1. wurtzite CdO [P63mc], neutral Cd vacancy, under -1% of biaxial strain in the (0001) plane, 36-atom cell, Cd-rich: SevenNet-l3i5 (machine-learned potential) formation energy 3.9 eV
2. NbTaSc2O8 [Immm, orthorhombic], (001) slab, film 10.3 angstroms in thickness: MACE-MPA-0+D3(BJ) (machine-learned potential) surface energy 0.8 J/m²